mercury(II) metavanadate in Pbcn, no. 60 / r²SCAN+D4 / formation energy from the elements -2.07 eV/atom
digallium monosulfide in P-3m1, no. 164 / HSE06+D3 / formation energy from the elements -0.28 eV/atom